Calculated properties

restructured form of amorphous Al2O3 with F, one impact of a neutral 35 eV Ar atom, incident along the surface normal, impact point 0.1 Å from the centre of the widest gap among the topmost atoms, path 0.39 Å from Al at 1.4 Å below the top and 1.55 Å from O at 0.9 Å below the top, substrate at 0 K by PBEsol on r2SCAN geometries (remark: not checked against measurements; one trajectory, not a mean; a learned potential made the glass) → lasting energy change (of the relaxed slab and whatever left it, at rest, over the untouched slab and the free projectile) 4.19 eV
N-on-O substitutional defect near the amorphous Al2O3/amorphous InGa3Zn2O8 heterointerface, at a depth of 1.1 Å in amorphous InGa3Zn2O8 from interface 1, with 2 Ga and 1 In nearest neighbors by hybrid DFT (HSE06) (remark: one site in one model) → net spin moment (charge state -1) 0.00 μB, length of the N atom's shortest bond, to Ga (charge state -1) 1.891 Å, intrinsic atomic orbital (IAO) charge of the N atom (charge state -1) -0.92 e
sphalerite-type AlN with Li and Hf occupying 4.17% and 8.33% of the cation sublattice, respectively, relaxed lattice parameters and positions (zero stress), one Al42Hf4Li2N48 SQS, no configurational averaging by DFT-LDA (remark: not checked against measurements) → energy relative to the wurtzite phase 85.0 meV per formula unit
YAG (Y3Al5O12) [Ia-3d], Sr on Al's site, on the 16a site with 6 O neighbours at a mean 1.92 Å, in the growth that favours it most, with chemical potentials relative to the elements of -5.14 eV for Sr and -6.85 eV for Al by r2SCAN with HSE06 band edges (remark: not converged with the cell's size; not checked against measurements) → formation energy with Fermi level at valence band top (charge +1) 3.78 eV, formation energy with Fermi level at valence band top (charge -1) 5.38 eV, formation energy with Fermi level in mid gap 2.26 eV
monoclinic HfO2 [P21/c], vacancy of Hf next to interstitial H, net spin 0 μB at charge +1 and 1 μB at charge 0, in a metastable form at charge 0 by DFT (r2SCAN) (remark: this method missed its lab check) → transition level above valence band (+1/0) 0.79 eV, transition level below conduction band (+1/0) 3.80 eV
SiH3(NMe2) adsorbed on fluorinated bixbyite Y2O3(111), with 9.3 F per nm², coverage 0.52 × 10¹⁴ cm⁻², molecular state by RPBE-D3//r2SCAN+rVV10 (remark: not checked against measurements; one of several forms of this termination) → adsorption energy (negative if bound) -0.58 eV
amorphous In-Ga oxide (In:Ga = 1:5), In atom (bonded to 5 O at 2.05 to 2.26 Å), defect-free, quenched sample 4 by HSE06 on r2SCAN geometries (remark: such values missed their lab check, which had only other elements; a learned potential made the glass) → quadrupole coupling C_Q of ¹¹⁵In -169 MHz
Zn6 cluster adsorbed on monolayer MoS2, before reaction with the surface by rev-vdW-DF2 (remark: the same calculation in r2SCAN+rVV10 missed its lab check; a larger cell may hold a lower, longer shape) → energy of the heaped or upright form less the flat-lying form 0.25 eV
β-gallium oxide, Be-for-Ga substitution, Ga site with O coordination number 4 and average bond distance 1.84 Å, supercell moment 2 μB for charge +1, 1 μB for charge 0 by DD-r2SCAN + one-dimensional multiphonon theory with HSE06 coupling (remark: the same atoms are lower as another defect; the carrier changes its orbital on the way; the host also self-traps holes; from an extrapolated curve; such values missed their lab check badly, and real capture can be far faster) → direct multiphonon capture cross-section at 300 K (hole capture at charge 0) 2e-15 cm²
cubic scandium oxide [Ia-3], Co in an interstitial position, under the most favourable growth conditions for the dopant, Δμ_Co = 0 eV relative to the elemental phase by r2SCAN with HSE06 band edges (remark: a lower state may be missing; the defect may not keep this charge in a larger cell; an unsure finite-size correction; not checked against measurements) → formation energy with Fermi level at valence band top (charge +5) -3.77 eV
Ge(100)-(2×1), with one SH and one H on each dimer, and every SH on the same side of the row, band of the S-H stretch of SH bonded to Ge (one mode per cell) at the reacting site before the step S-H* + SiMe3(NMe2) → S-SiMe3* + HNMe2, 1.3 nm² cell by rev-vdW-DF2 → harmonic wavenumber 2540 cm-1
InGaZnO4 with an amorphous structure, O atom (bonded to 3 In and 1 Ga; 3.23 Å from the defect) at an O vacancy with one H 2.3 Å away (charge -1; as H on metal; the missing O was bonded to 3 In and 1 Ga; the metals nearest to the vacant site are In at 1.9 Å, In at 1.9 Å, Ga at 2.1 Å, In at 2.6 Å and Ga at 3.6 Å) by LAK on r2SCAN geometries (remark: such values missed their lab check; a learned potential made the glass; it may ionize in a larger cell; metals trap two of the electrons, and in HSE06 such forms are almost never as stable as charge +1) → quadrupole coupling C_Q of ¹⁷O 3.48 MHz
Si-site-doped SiGe (F-43m) with 7.3×10²⁰ Be atoms per cm³ (3.12% of that sublattice), neutral dopants arranged periodically in an ordered alloy, fixed undoped r2SCAN cell, without spin-orbit interaction by HSE06 on r2SCAN geometries (remark: not checked against measurements) → dopant scattering potential for holes (rms matrix element times cell volume, between states 0.57 Å⁻¹ apart and 0.34 eV from the band edge) 96 eV Å³
HfSiO4 [I41/amd], Si on Hf's site next to a vacancy of O, charge +2, atom: Hf with 7 O at 2.01 to 2.43 Å, 2.2 Å from the defect by HSE06 ΔSCF on r2SCAN geometries (remark: such values missed their lab check, which had only other elements; the frozen core may make Hf's shifts 10 to 20% too large) → core-level Hf 4f binding-energy shift (relative to the perfect crystal) 0.94 eV
amorphous indium zinc oxide with an atomic In:Zn ratio of 2:1, O atom (of a hydroxyl; neighbours Zn at 2.03 Å (which has 5 O), Zn at 2.05 Å (4 O), Zn at 2.18 Å (6 O); H at 0.971 Å; 0.97 Å from the defect) at interstitial H (charge -1; as a hydroxyl; nearest metals Zn at 2.4 Å, Zn at 2.5 Å, Zn at 2.5 Å, Zn at 2.6 Å and In at 3.0 Å) by LAK on r2SCAN geometries (remark: such values missed their lab check; a learned potential made the glass; it may ionize in a larger cell; metals trap two of the electrons, and in HSE06 such forms are almost never as stable as charge +1) → quadrupole coupling C_Q of ¹⁷O -6.12 MHz, field-gradient asymmetry η 0.45
H-saturated Si(001)-(2×1) surface, neutral Al atom on Si's site, periodic cell with a 2.36 nm² cross section by r2SCAN+rVV10 (remark: its k-points omit Γ, so the gap may be too wide) → highest occupied level of the slab (with Al in the top atomic layer, without that site's H, relative to vacuum) -4.94 eV, lowest unoccupied level of the slab (with Al in the top atomic layer, without that site's H, relative to vacuum) -3.61 eV
Nb at the coincidence interface of Ru(0001) with O-terminated α-quartz SiO2(0001), one solute atom per 0.82 nm², matched at 13:4 surface cells, rotated by 13.9°, SiO2 strained by -0.9% and -0.9% by DFT (r2SCAN) (remark: not checked against measurements; an idealized interface, with no sites tried inside the SiO2; may depend strongly on the coverage) → segregation energy from a substitutional site in bulk Ru (negative if bound) (most stable site) -2.36 eV
reaction 5 AlH3(N(CH3)3)(g) + ZrI4(g) → ZrAl3(s) + 2 AlHI2(g) + 5 N(CH3)3(g) + 13/2 H2(g) by rev-vdW-DF2 (remark: this method missed its lab check, putting depositions too far uphill) → electronic reaction energy 0.34 eV, reaction free energy with each gas at 1 bar (200 °C) -4.41 eV, reaction free energy with each gas at 1 bar (300 °C) -5.32 eV, reaction free energy with each gas at 1 bar (400 °C) -6.24 eV
SiHCl3* dissociation into SiHCl2* and Cl* on the Si-terminated (112) surface of tetragonal MoSi2 with 5.6 preadsorbed I atoms per nm², simulation cell of 1.24 nm² in the surface plane by RPBE//rev-vdW-DF2 (remark: the barrier may be too high, as the path starts above the reactants' lowest state; the surface itself rearranges; the layer rearranges into a higher form than its reference, and a lower one may exist; the search may have missed a lower arrangement of the layer) → energy of the transition state relative to the gas-phase reactant 3.11 eV
bare hexagonal La2O3(0001), etch step Br2(g) → Br and Br, at the surface (Br2 breaking its Br-Br bond), 1.20 nm² cell by HSE06-D3(BJ)//r2SCAN+rVV10 (remark: not checked against measurements) → adsorption energy before reaction (negative if bound) -1.28 eV, reaction energy (from the separated reactants to the product) -1.28 eV
amorphous gallium zinc oxide with an atomic Ga:Zn ratio of 1:2, Ga atom (bonded to 4 O; 2.39 Å from the defect) at interstitial H (charge -1; as a hydroxyl; nearest metals Ga at 2.4 Å, Ga at 2.5 Å, Zn at 2.8 Å, Ga at 2.8 Å and Zn at 3.3 Å) by DFT (r2SCAN) (remark: not checked against measurements; a learned potential made the glass; it may ionize in a larger cell; metals trap two of the electrons, and in HSE06 such forms are almost never as stable as charge +1; includes a lasting rearrangement of the glass; without the cell's charged background, about 0.2 eV higher per unit of positive charge; with the core hole its sign may differ) → initial-state Ga 1s binding-energy shift (relative to its element's mean in the defect-free film) 0.07 eV, initial-state Ga 1s binding-energy shift (relative to the same atom without the defect) 0.54 eV
dissociation of adsorbed cyclopentadienylaluminium dichloride into adsorbed AlCl2 and adsorbed cyclopentadienyl on the (110) surface of Al/Ru-terminated RuAl by RPBE//rev-vdW-DF2 (remark: this method puts whole depositions too far uphill; an adsorbate's ring lies on the surface, and has nearly left its metal) → reaction energy (each species adsorbed separately) -0.11 eV
amorphous gallium zinc oxide with an atomic Ga:Zn ratio of 1:1, Zn atom (neighbours O at 1.97, 2.07, 2.08 and 2.22 Å; H at 1.65 Å; nearest metal Zn at 2.97 Å; 1.65 Å from the defect) at interstitial H (charge -1; as H on metal; nearest metals Zn at 1.7 Å, Zn at 1.8 Å, Ga at 3.0 Å, Ga at 3.1 Å and Ga at 3.1 Å) by DFT (r2SCAN) (remark: not checked against measurements; a learned potential made the glass; usually not the lowest form at this charge; without the cell's charged background, about 0.2 eV higher per unit of positive charge; with the core hole its sign may differ) → initial-state Zn 1s binding-energy shift (relative to its element's mean in the defect-free film) -0.21 eV, initial-state Zn 1s binding-energy shift (relative to the same atom without the defect) -0.40 eV
a-SiO2 with F coverage of 4.1 nm⁻², C atom (bonded to 3 H and C) of intact adsorbed BuPO3H2, areal coverage of 0.69 per square nanometer by r2SCAN on r2SCAN+rVV10 geometries (remark: one small patch, and a learned potential made the glass; the surface is metastable, as it has a lower form) → Bader charge of C (ground state) 0.02 e, Bader charge of C (with the core hole, counting its charge) -1.08 e, adsorbate's gain of Bader electrons with the core hole (which overstates the charge transfer) 0.05
rock-salt MgO with 2 Zr for Mg and 2 Mg vacancies per 16 formula units, energetically most favorable arrangement found, stress-free cell (C2/m) by DFT (PBEsol) (remark: not checked against measurements) → lowest zone-center optical phonon (30-atom cell, no LO-TO splitting) 157 cm-1, highest zone-center optical phonon (30-atom cell, no LO-TO splitting) 701 cm-1
ferroelectric Pca2_1 Hf0.5Zr0.5O2(001) film sandwiched between Ti-terminated TiN(111) electrodes under short-circuit conditions, 8 cation planes thick, ordered alloy, rock-salt TiN strained to fit the film, single domain, polarization counted from cubic fluorite, with Si in place of all the outermost cations at its top interface, at the bottom electrode by spin-polarized r2SCAN+rVV10 on geometries relaxed without spin (remark: the same calculation in r2SCAN+rVV10 missed its lab check; an interface reacted; includes any change in the interface's bonding) → change in the electron barrier on polarization switching (pointing away from the electrode minus toward it) 0.48 eV
N out-diffusion at the Ni/Si-terminated NiSi(010) surface, axes b < a < c, 1.7 N atoms/nm², from its most stable site 2.15 to 4.3 Å deep to that up to 2.15 Å deep by RPBE on rescaled rev-vdW-DF2 geometries (remark: not checked against measurements; run without spin, though it may be magnetic; the saddle leads to a state with a displaced host atom; not the effective barrier, as the route passes a lower minimum that would trap the atom) → energy of the saddle point relative to the starting site (without zero-point energy) 0.29 eV
reaction Rh(C2H4)2(Cp)* → Rh(C2H4)2* + (Cp)* on Rh(211) precovered with 1.7 (Cp) per nm², simulation cell of 1.78 nm² in the surface plane by rev-vdW-DF2 (remark: this method missed its lab check on clean surfaces' barriers; the saddle has no imaginary mode on a rigid slab; the search may have missed a lower arrangement of the layer; the saddle is mainly another motion than the bond's breaking) → energy of the transition state relative to the gas-phase reactant -2.44 eV
gaseous SiH2(py), name: dihydrido(pyridine)silicon by binary-encounter-Bethe (BEB) theory on G0W0 levels//ωB97X-D3(BJ) (remark: not checked against measurements) → total electron-impact ionization cross section at 8 eV 0.479 Å², total electron-impact ionization cross section at 10 eV 1.44 Å², total electron-impact ionization cross section at 12 eV 2.65 Å², total electron-impact ionization cross section at 15 eV 4.88 Å², total electron-impact ionization cross section at 20 eV 8.69 Å², total electron-impact ionization cross section at 30 eV 14.0 Å²
β-Si3N4(0001) surface terminated with 6.0 NH2 and 6.0 NH per nm², gain peak (mostly the wag of BH2 bonded to B and N) in the infrared difference spectrum (after less before, reacting groups only, field normal to the surface, 20 cm-1 line width) of the step N-H* + B2H6 → N-B2H5* + H2, lateral cell size 1.5 nm² by r2SCAN+rVV10 (remark: not checked against measurements; the product may have lower forms) → infrared intensity gained (per cell, as that of one line of the same height) 31 km/mol
polar orthorhombic (Pca21) Hf0.5Zr0.5O2 with N on 3.12% of the anion sites and compensating vacancies on 1.56% of the O sites, (111) film at -2% biaxial strain, one quasi-random Hf16Zr16O61N2 cell, uniform polarization reversal with oxygen crossing the cation planes, through Pbcm by DFT (r2SCAN) (remark: not checked against measurements) → switching barrier 165.2 meV per formula unit, energy of the reversed state relative to the start, with the dopants left in place 22.0 meV per formula unit, spontaneous polarization (half the charge switched along c) 67.2 μC/cm²
2H-molybdenum ditelluride [P63/mmc], Gd-for-Mo substitution by hybrid DFT (HSE06) (remark: not checked against measurements) → highest stable charge 0.00 e